crystal & space group & system & theory & r2SCAN energy change on adsorption of H₂O without dissociation [eV] \\
\hline
Ca-Ni-Pt compound CaNiPt₄ & P6̄m2, No. 187 & (101̄0) surface & r2SCAN & -0.91 \\